GaIn5As2P4 (P1, no. 1); r2SCAN0; calculated energy band gap 2.01 eV
zinc-blende AlP (F-43m); PBEsol+D3; calculated energy band gap 1.43 eV; vs expt.: band gap 2.41 eV (zincblende, 298 K, indirect)
BiYSSe2 (R3m, no. 160), isolated sheet, 1-layer; LDA; calculated energy band gap 1.51 eV
Hf3S4Se2 (Cm), sheet, 2 layers; GGA-PBEsol; calculated energy band gap 0.66 eV